Calculated properties

According to ωB97M-V//ωB97X-D3(BJ), the gas-phase dissociation PH(NEt2)2 → PH(NEt2) + NEt2 (remark: not checked against measurements) has a bond dissociation energy at 0 K of 2.82 eV.
According to ωB97M-V//ωB97X-D3(BJ), the gas-phase dissociation Co(NH2)(cod) → Co(cod) + NH2 (cod: 1,5-cyclooctadiene) (remark: not checked against measurements; spin-contaminated) has a bond dissociation energy at 0 K of 3.33 eV.
At the CCSD(T)//ωB97X-D3(BJ) level, the gas-phase dissociation VHEt3 → VEt3 + H (remark: not checked against measurements; some of this molecule's thresholds have a large triples correction) shows a bond dissociation energy at 0 K of 2.26 eV.
At the B2GP-PLYP-D3(BJ)//ωB97X-D3(BJ) level, the gas-phase dissociation BMe3(SMe2) → BMe3 + Me2S (remark: not checked against measurements) shows a bond dissociation energy at 0 K of 0.29 eV.
At the B2GP-PLYP-D3(BJ)//ωB97X-D3(BJ) level, the gas-phase dissociation MgPhCl → MgCl + Ph (remark: not checked against measurements) shows a bond dissociation energy at 0 K of 3.11 eV.
According to B2GP-PLYP-D3(BJ)//ωB97X-D3(BJ), the gas-phase dissociation MoCl4(thf)2 → MoCl4(thf) + THF (thf: tetrahydrofuran) (remark: not checked against measurements) has a bond dissociation energy at 0 K of 0.83 eV.
According to ωB97M-V//ωB97X-D3(BJ), the gas-phase dissociation As(OH)(OiPr)2 → As(OiPr)2 + OH (remark: not checked against measurements) has a bond dissociation energy at 0 K of 3.89 eV.
At the CCSD(T)//ωB97X-D3(BJ) level, the gas-phase dissociation ZrCp(NMe2) → Zr(NMe2) + Cp (remark: not checked against measurements; a ground state's spin is unsure) shows a bond dissociation energy at 0 K of 4.41 eV.
At the PBE0-D3(BJ)//ωB97X-D3(BJ) level, the gas-phase dissociation ScCp2(SiH3) → ScCp2 + SiH3 (remark: not checked against measurements) shows a bond dissociation energy at 0 K of 2.42 eV.
According to CCSD(T)//ωB97X-D3(BJ), bond scission in a free SiH(NiPr2) molecule to form SiH and NiPr2 (remark: not checked against measurements) has a bond dissociation energy at 0 K of 4.06 eV.
According to B2GP-PLYP-D3(BJ)//ωB97X-D3(BJ), the gas-phase dissociation Co(CO)2(NO)(SMe2) → Co(CO)2(SMe2) + NO (remark: not checked against measurements; spin-contaminated) has a bond dissociation energy at 0 K of 1.95 eV.
According to PBE0-D3(BJ)//ωB97X-D3(BJ), the gas-phase dissociation InCl2(hmds) → InCl(hmds) + Cl (hmds: bis(trimethylsilyl)amido) (remark: not checked against measurements) has a bond dissociation energy at 0 K of 3.83 eV.
At the CCSD(T)//ωB97X-D3(BJ) level, the gas-phase dissociation CuCp(OH) → Cu(OH) + Cp (remark: not checked against measurements) shows a bond dissociation energy at 0 K of 2.25 eV.
At the CCSD(T)//ωB97X-D3(BJ) level, the gas-phase dissociation BMe3(thf) → BMe3 + THF (thf: tetrahydrofuran) (remark: not checked against measurements) shows a bond dissociation energy at 0 K of 0.35 eV.
According to r2SCAN-D4//ωB97X-D3(BJ), SeH(hmds)(g) → SeH(g) + hmds(g) (hmds: bis(trimethylsilyl)amido) (remark: not checked against measurements) has a bond dissociation energy at 0 K of 2.34 eV.
At the CCSD(T)//ωB97X-D3(BJ) level, the gas-phase dissociation ZrCl2(OMe)2 → ZrCl(OMe)2 + Cl (remark: not checked against measurements) shows a bond dissociation energy at 0 K of 5.09 eV.
According to CCSD(T)//ωB97X-D3(BJ), the gas-phase dissociation NbCl4(NCO) → NbCl3(NCO) + Cl (remark: not checked against measurements; some of this molecule's thresholds have a large triples correction) has a bond dissociation energy at 0 K of 3.01 eV.
At the CCSD(T)//ωB97X-D3(BJ) level, the gas-phase dissociation CuCp(OH2) → CuCp + H2O (remark: not checked against measurements) shows a bond dissociation energy at 0 K of 0.96 eV.
At the CCSD(T)//ωB97X-D3(BJ) level, the gas-phase dissociation NbF5(AsH3) → NbF5 + AsH3 (remark: not checked against measurements) shows a bond dissociation energy at 0 K of 0.39 eV.
According to PBE0-D3(BJ)//ωB97X-D3(BJ), the gas-phase dissociation VO(OEt)3 → VO(OEt)2 + OEt (remark: not checked against measurements; a structure keeps a stray imaginary mode) has a bond dissociation energy at 0 K of 3.42 eV.
At the PBE0-D3(BJ)//ωB97X-D3(BJ) level, the gas-phase dissociation Zr(OMe)4(NCMe) → Zr(OMe)4 + MeCN (NCMe: acetonitrile) (remark: not checked against measurements) shows a bond dissociation energy at 0 K of 0.26 eV.
According to CCSD(T)//ωB97X-D3(BJ), the gas-phase dissociation MoCpH(CO) → MoCp(CO) + H (remark: not checked against measurements; some of this molecule's thresholds have a large triples correction; a ground state's spin is unsure) has a bond dissociation energy at 0 K of 2.78 eV.
According to CCSD(T)//ωB97X-D3(BJ), the gas-phase dissociation ScCl3(OMe2) → ScCl2(OMe2) + Cl (remark: not checked against measurements) has a bond dissociation energy at 0 K of 5.42 eV.
At the CCSD(T)//ωB97X-D3(BJ) level, the gas-phase dissociation Mo(NtBu)Me → Mo(NtBu) + CH3 (remark: not checked against measurements; some of this molecule's thresholds have a large triples correction; a ground state's spin is unsure; spin-contaminated) shows a bond dissociation energy at 0 K of 2.75 eV.
According to PBE0-D3(BJ)//ωB97X-D3(BJ), the gas-phase dissociation GaMe3(py) → GaMe3 + pyridine (py: pyridine) (remark: not checked against measurements) has a bond dissociation energy at 0 K of 0.76 eV.
According to r2SCAN-D4//ωB97X-D3(BJ), the gas-phase dissociation W(CO)4(py) → W(CO)3(py) + CO (py: pyridine) (remark: not checked against measurements) has a bond dissociation energy at 0 K of 2.00 eV.
According to r2SCAN-D4//ωB97X-D3(BJ), the gas-phase dissociation MnCp(CO)2(CNMe) → MnCp(CO)(CNMe) + CO (CNMe: methyl isocyanide) (remark: not checked against measurements; the double hybrid and the other functionals disagree; a ground state's spin is unsure) has a bond dissociation energy at 0 K of 2.36 eV.
According to PBE0-D3(BJ)//ωB97X-D3(BJ), the gas-phase dissociation WCl5(py) → WCl5 + pyridine (py: pyridine) (remark: not checked against measurements) has a bond dissociation energy at 0 K of 1.30 eV.
According to ωB97M-V//ωB97X-D3(BJ), the gas-phase dissociation Ti(vinyl)(NMe2)3 → Ti(NMe2)3 + C2H3 (remark: not checked against measurements) has a bond dissociation energy at 0 K of 3.08 eV.
According to r2SCAN-D4//ωB97X-D3(BJ), the gas-phase dissociation Mo(CO)5(NMe3) → Mo(CO)4(NMe3) + CO (remark: not checked against measurements) has a bond dissociation energy at 0 K of 1.61 eV.
At the ωB97M-V//ωB97X-D3(BJ) level, the gas-phase dissociation Cu(OH)(iPr-amd) → Cu(iPr-amd) + OH (iPr-amd: N,N'-diisopropylacetamidinato) (remark: not checked against measurements) shows a bond dissociation energy at 0 K of 3.17 eV.
According to CCSD(T)//ωB97X-D3(BJ), the gas-phase dissociation Si(iBu)Cl3 → Si(iBu)Cl2 + Cl (remark: not checked against measurements) has a bond dissociation energy at 0 K of 4.77 eV.